monoclinic HfO2 (space group P21/c), Ba on Hf's site next to W on Hf's site, charge -1, spin 1/2, about C1 symmetry; DD-PBE0 on HSE06 geometries; total barium spin population: 0.00 electrons; total hafnium spin population: 0.03 electrons; total oxygen spin population: 0.21 electrons; total tungsten spin population: 0.76 electrons